DFT (r2SCAN) gives a pair of Mn atoms, each substituting for Cu, in Cu (Fm-3m) (108-site supercell, 4.39 Å apart, on lattice sites 4.37 Å apart, sharing 2 host neighbours, parallel moments) (remark: not checked against measurements) an energy of another magnetic state above this one (with antiparallel moments) of 0.029 eV.